First-principles data

Ba2SSe [P4/mmm, no. 123], under biaxial strain of +1.2% in the (001) plane / MACE-MPA-0+D3(BJ) (machine-learned potential) / average volume per atom: 35.1 A^3/atom
TiSi (titanium monosilicide) [Cmmm, no. 65] / PBE+rVV10L / density of electronic states g(E) within roughly 0.2 eV on either side of the Fermi level: 0.591 states/eV per atom
AlN6Sc2Y3 [P2/m, no. 10] / PBEsol / ΔH_f: -1.67 eV per atom
P6SnTi5 [C2/m, no. 12] / PBE / P-site bond length averaged over the 6 nearest neighbours: 2.557 Å
HgLa4Se8Zn [I-4, no. 82], under biaxial strain of +2% in the (001) plane / r2SCAN0 / theoretical direct gap E_g,dir: 3.167 eV
BiSbSe3 [Cm, no. 8] / PBE+D3(BJ) (remark: doubtful: the gap is so narrow that the bands may be inverted) / directionally averaged hole effective mass (harmonic mean): 0.352 m_0
Cu2O (red copper oxide) [Pn-3m, no. 224], +1.5% uniaxial strain parallel to [111] / PET-MAD-S 1.6 (machine-learned potential) / lowest optical-branch frequency at the BZ center (negative for an imaginary mode): 62.23 cm-1
AsCdClSi [P3m1, no. 156], pressurized to 2 GPa / LDA (remark: doubtful) / density of electronic states g(E) within roughly 0.2 eV on either side of the Fermi level: 0.278 states/eV per atom
MnP2V [Pmn21, no. 31], -3% uniaxial strain parallel to [100] / PBEsol / average volume per atom: 11.8 A^3/atom
Mo3Ti [Cmmm, no. 65] / PBE / ν_H: 0.319 / longitudinal wave velocity of the polycrystalline aggregate: 6.136 km s⁻¹ / transverse wave speed c_T in a polycrystalline solid: 3.167 km s⁻¹ / elastic-constant Debye temperature T_D: 419.9 K
Hf3O8Ti [Immm, no. 71] / PBEsol / longest Ti–X distance (X = first-shell neighbor): 2.009 Å
ReSSe, nanosheet / PBEsol / lowest optical-branch frequency at the BZ center (negative for an imaginary mode): 152.3 cm-1